Computed values

Ni at the bcc Mo Σ5(001) twist boundary, 1.01 solute atoms per nm²
functional: GGA-PBEsol
remark: the same calculation in r2SCAN missed its lab check
segregation energy from its most stable site in bulk Mo (negative if bound) (most stable site): -1.19 eV